Simulation summary

crystal & space group & system & theory & remark & result \\
\hline
Ta(NH3)F(ads) → Ta(NH3)(ads) + F(ads) on ε-TaN(10-11) (N termination) & - & - & harmonic transition-state theory on rev-vdW-DF2 & this method missed its lab check on barriers & log10 of the forward rate constant in s⁻¹ (200 °C) 1.8; log10 of the forward rate constant in s⁻¹ (300 °C) 3.7; log10 of the forward rate constant in s⁻¹ (400 °C) 5.0; log10 of the backward rate constant in s⁻¹ (300 °C, per site at unit coverages) 5.3 \\
single gas-phase pair of neutral Ca and Se atoms & - & lowest electronic state found, spin-unrestricted & scalar-relativistic r2SCAN & - & expectation value of S² (0.6 Å apart) 2.01; expectation value of S² (0.7 Å apart) 2.01; expectation value of S² (0.8 Å apart) 2.01; expectation value of S² (0.9 Å apart) 2.00; expectation value of S² (1 Å apart) 2.00; expectation value of S² (1.1 Å apart) 2.00 \\
Si–Ge oxidation by HO2⁻(aq) in SiGe modeled as the Si(OH)3-GeH3 cluster & - & 3 further explicit waters, etchant at 1 mol/L, multistep oxidation & r2SCAN-D4/SMD//B3LYP-D4 & this method missed its lab check; the change with temperature is unreliable; ωB97M-V's barriers for Ge and SiGe are far above those from measured etch rates & log10 of the Eyring rate per bond in s⁻¹ (80 °C, 1 mol/L of etchant) 6.8 \\
amorphous Al2O3 with 7.2 OH per nm² & - & tetrakis(dimethylamido)molybdenum adsorbed on a full inhibitor layer of (dimethylamino)trimethylsilane (bound by SiMe3(NMe2) + H* → SiC3H9* + C2H7N; 2.7 per nm²), less one molecule per cell,, 1.11 nm² cell & HSE06-D3(BJ)//r2SCAN+rVV10 & not checked against measurements; one patch of a glass that a learned potential made; the slab has a lower form & molecular adsorption energy (negative if bound) -1.01 eV \\
[Hf(C3H6NO2)(OH)3(H2O)] in water & - & distorted octahedral, singlet, ligand bound by 1 amine N and 1 carboxyl O; ligand, in any protonation state: L-alaninate & B3LYP-D4/C-PCM with no outer waters & - & bond length from Hf to the ligand's carboxyl O 2.151 Å; bond length from Hf to the ligand's amine N 2.386 Å; shortest bond length from Hf to hydroxide 2.000 Å; longest bond length from Hf to hydroxide 2.020 Å; bond length from Hf to water 2.355 Å \\
gaseous AuCl(CNMe) & - & CNMe: methyl isocyanide & PBE0-D3(BJ) & - & Au-Cl distance (centre to ligand) 2.235 Å; Au-C distance (centre to ligand) 1.902 Å; intrinsic atomic orbital charge on the central Au 0.49 e; Bader charge on the central Au 0.35 e \\
intact Zn–O bond near the amorphous HfO2/amorphous InGaZn4O7 interface & - & 0.2 Å into the amorphous HfO2 from interface 1, total charge 0, reaction: Zn-O + H2 → Zn-H + H-O & DFT-r2SCAN & one path at one site in one model; an end point may not be fully relaxed; not checked against measurements & energy of the transition state relative to the neutral site alone and H2 in the gas 2.14 eV; energy of the final state relative to the neutral site alone and H2 in the gas 1.15 eV \\
Ga_Ge point defect in unsupported puckered 2D GeSe & - & - & rev-vdW-DF2 & a lower bound, as the guest's own compounds aren't counted; not checked against measurements & formation energy when neutral (Ge-rich, with Ga from solid Ga) 0.10 eV; formation energy when neutral (Se-rich, with Ga from solid Ga) -0.20 eV \\
β-trisilicon tetranitride & - & interstitial Pt atom, charge -2 & DFT-r2SCAN & such values missed their lab check; the frozen core may make Si's shifts 10 to 20% too large & initial-state Si 2p binding-energy shift from the perfect crystal (mean over 3 atoms 2.5 Å from the defect's centre) -0.93 eV; initial-state Si 2p binding-energy shift from the perfect crystal (mean over 3 atoms 3.1 Å from the defect's centre) -0.84 eV \\
N + Br⁺ dissociation channel of gas-phase NBr⁺ & - & - & ωB97M-V//ωB97X-D3(BJ) & not checked against measurements & dissociation energy at 0 K 3.35 eV \\
clean Mo(110) surface & - & reaction HBpin → C6H12BO2* + H* (by C-H scission; HBpin = pinacolborane), 1.12 nm² cell, gas at 10 Pa & transition-state theory on optB88-vdW//r2SCAN+rVV10 & r2SCAN+rVV10 missed its lab check on sticking probabilities; with estimated vibrations & log10 of the net rate per site in s⁻¹, ignoring competing reactions (150 °C) 4.3; log10 of the net rate per site in s⁻¹, ignoring competing reactions (250 °C) 4.3; log10 of the net rate per site in s⁻¹, ignoring competing reactions (350 °C) 4.3; log10 of the net rate per site in s⁻¹, ignoring competing reactions (450 °C) 4.2 \\
Si0.5Ge0.5(100)-(2×1) with one F per dimer atom & - & etch step (*Ge)(*Si)SiF2 + F(g) → (*Ge)SiF3 + *Si• (F• breaking the Si-Si back bond; once the site has reacted with 1 F2), at a site where one Si atom starts bonded to F at 1.59, F at 1.59, Si at 2.34, Ge at 2.38 Å, 1.22 nm² cell & r2SCAN+rVV10 & one random arrangement of the alloy; the path was followed in a higher electronic state & length of the new Si-F bond in the product 1.57 Å \\
[TaO(C6H4O2)(OH)2(H2O)]⁻(aq) & - & distorted octahedral, singlet, ligand bound by 2 phenolic O; ligand, in any protonation state: catecholate & ωB97M-V/SMD//B3LYP-D4 with no outer waters & - & HOMO energy -7.656 eV; LUMO energy (may be a diffuse state) 0.801 eV; continuum solvation energy -323.0 kJ/mol; dipole moment (about the center of mass) 12.88 D \\
HfZrO4 & Pc & W on Hf's site, an ordered alloy, in its lowest form at each charge & DFT-HSE06 & the supercell may bias an open shell's anisotropy; it may have changed its form; not checked against measurements & change in formation energy at +2% biaxial strain in the (001) plane (charge +1, Fermi level at the valence band top) 50 meV \\
elemental silicon-I & - & Ga-vacancy complex (Ga_Si–V_Si), charge -1, spin 1, about C3v symmetry, nucleus: Si with 4 Si at 2.36 to 2.37 Å, 3.97 Å from the atom with the most spin, mean of 6 alike & r2SCAN on HSE06 geometries & - & net spin on the atom (in its Voronoi cell) 0.032 electrons \\
an isolated pair of neutral Ar and Lu atoms & - & lowest electronic state found, relative to the separate atoms & scalar-relativistic r2SCAN & not checked against measurements & interaction energy (0.7 Å apart) 553.1 eV; interaction energy (0.8 Å apart) 340.3 eV; interaction energy (0.9 Å apart) 213.7 eV; interaction energy (1 Å apart) 137.8 eV; interaction energy (1.1 Å apart) 91.74 eV; interaction energy (1.2 Å apart) 62.13 eV \\
YNiIn2 & Cmcm, No. 63 & r2SCAN structure, axes a < c < b & r2SCAN + Boltzmann transport with a constant relaxation time & this method missed its lab check on Hall coefficients for a constant mean free path & ordinary weak-field Hall coefficient at 295 K (negative if electron-like) (field along a) 2.37 ×10⁻¹⁰ m³/C; ordinary weak-field Hall coefficient at 295 K (negative if electron-like) (field along b) 2.63 ×10⁻¹⁰ m³/C; ordinary weak-field Hall coefficient at 295 K (negative if electron-like) (field along c) 4.33 ×10⁻¹⁰ m³/C; ordinary weak-field Hall coefficient at 295 K (negative if electron-like) (averaged over directions) 3.11 ×10⁻¹⁰ m³/C \\
YAG (yttrium aluminium garnet) & Ia-3d, No. 230 & interstitial Zn atom, with the pure elements as reservoirs & rev-vdW-DF2 with HSE06 band edges & a lower state may be missing; not checked against measurements & formation energy with Fermi level in mid gap 3.33 eV; most stable charge with Fermi level in mid gap 2 e \\
antipolar orthorhombic (Pbca) HfO2 with Co on 3.12% of the cation sites and compensating vacancies on 1.56% of the O sites & - & stress-free, one quasi-random Hf31CoO63 cell & HSE06 on r2SCAN+rVV10 geometries & not checked against measurements & highest filled level relative to the polar Pca21 phase's (aligned at the anions) -0.05 eV; lowest empty level relative to the polar Pca21 phase's (aligned at the anions) -0.01 eV \\
Mg-substituted Pbca Hf0.5Zr0.5O2 (antipolar orthorhombic), Mg/(all cations) = 3.12%, compensating O vacancy site fraction = 1.56% & - & clamped to the polar phase's (001) plane at -2% biaxial strain, in its own lowest orientation, one quasi-random Zr16Hf15MgO63 cell & DFT-PBEsol & not checked against measurements & shortest edge of the pseudocubic cell 4.932 Å; middle edge of the pseudocubic cell 5.129 Å; longest edge of the pseudocubic cell 5.238 Å \\
interstitial Cu in amorphous Ru50Zr50 & - & relaxed from the largest voids, mean over sites & RPBE on r2SCAN geometries & the same calculation in r2SCAN missed its lab check; a learned potential made the glass; single hops understate the barrier to diffusion & barrier of the easiest single hop 0.62 eV \\
clean TiN(100) surface & - & ordered monolayer of the thiol C8H18S (R-SH → RS* + ½ H2, R = octyl), 3.2 molecules per nm², 2 per cell & rev-vdW-DF2 & - & number of gauche bonds in the tails 0 per cell; mean number of bonds to the surface 1.5 per molecule; mean bond length from the molecule's S to the surface's Ti 2.54 Å \\
hydroxylated monoclinic HfO2(001) with 7.6 μ-OH per nm², after adsorbing 5.7 HCl/nm² & - & removal of one surface atom as H2O(g), 1.05 nm² cell & rev-vdW-DF2//r2SCAN+rVV10 & not checked against measurements; a rebuilt layer, which a real surface needn't reach; an upper bound & removal energy (at the easiest site found, with any ligands taken from the surface) 1.01 eV \\
α-cristobalite SiO2(101) with 4.9 Q³ silanols/nm² & - & O atom (in C3H9O3Si; bonded to O and C; accepting an H bond from O) of the adsorbed product of the step O-SiMe3* + O3 → O-SiMe2(OOOMe)* (earlier: SiMe3(NMe2) binds at O-H and loses NMe2 as HNMe2), coverage 0.61 per nm² & r2SCAN+rVV10 & the product may have lower forms & bond length O-O 1.43 Å; bond length O-C 1.43 Å; hydrogen-bond length from H to its acceptor (accepted from O) 1.76 Å; height above the adsorbate-free surface's top heavy atom 1.3 Å \\
gaseous MoO2Cl2(NHMe2) & - & name: dichloro(dimethylamine)dioxomolybdenum & ωB97M-V without VV10//ωB97X-D3(BJ) & not checked against measurements & mean static electronic polarizability 16.3 Å³ \\
Al6Re & Cmcm, No. 63 & interstitial Al & DFT-r2SCAN & not checked against measurements & migration volume (along a) 3.4 Å³; Vineyard attempt frequency (along a) 0.34 THz; magnitude of the saddle's imaginary frequency (along a) 1.7 THz \\
TS of the silylation Pt(CH2CHCH2)2(g) + Si2H6(g) → Pt(CH2CHCH2)(SiH3)(g) + SiH3CH2CHCH2(g) & - & singlet path, step 2 of 2 & ωB97X-D3(BJ) & - & Si-C distance (bond that the reaction forms) 2.18 Å; Si-C Mayer bond order (bond that the reaction forms) 0.74 \\
YCo2Si2 & I4/mmm, No. 139 & (101) top surface, current in that plane and perpendicular to [010], single crystal with fully diffuse surfaces & r2SCAN + a Boltzmann size-effect model & not checked against measurements; its bulk resistivity comes from a calculation that missed its lab check & thin-film resistivity at 295 K (5 nm thick) 18.7 μΩ cm; thin-film resistivity at 295 K (10 nm thick) 14.0 μΩ cm; thin-film resistivity at 295 K (20 nm thick) 11.5 μΩ cm \\
bare NiSi (010) substrate (Pnma axes, b < a, c) & - & C atom (bonded to 3 H and Si; one of 3 alike) of intact adsorbed SiMe3(OMe), coverage 0.89 per nm² & PBEsol ΔSCF on r2SCAN+rVV10 geometries & its lab check passed, but had no case like this; the thin slab distorts; the surface is metastable, as it has a lower form & core-level C 1s binding energy (from the Fermi level, calibrated to one measured line) 284.54 eV \\
single gas-phase pair of neutral Be and Cu atoms & - & lowest electronic state found, relative to the separate atoms & scalar-relativistic Hartree-Fock & not checked against measurements & interaction energy (0.8 Å apart) 49.35 eV; interaction energy (0.9 Å apart) 30.36 eV; interaction energy (1 Å apart) 19.54 eV; interaction energy (1.1 Å apart) 13.04 eV; interaction energy (1.2 Å apart) 8.873 eV; interaction energy (1.3 Å apart) 6.065 eV \\
one W atom on free-standing monolayer 1H-WSe2 with a vacancy of one W and all its six Se neighbours & - & - & rev-vdW-DF2 on r2SCAN+rVV10 geometries & not checked against measurements; the empty opening is metastable; leaving the opening costs more & barrier to pass through the sheet from where it lands 0.85 eV \\
amorphous In-Ga-Zn-O (In:Ga:Zn = 5:1:6) & - & Ga atom (with a share of the trapped electrons; neighbours O at 1.85, 1.87 and 1.93 Å; nearest metal In at 2.70 Å; 1.64 Å from the defect) at an O vacancy (charge 0; the missing O was bonded to 2 In, 1 Ga and 1 Zn; nearest metals Ga at 1.6 Å, In at 1.8 Å, Zn at 2.3 Å, In at 2.7 Å and In at 3.5 Å) & r2SCAN ΔSCF & not checked against measurements; a learned potential made the glass & core-level Ga 2p binding-energy shift (relative to its element's mean in the defect-free film) -0.49 eV \\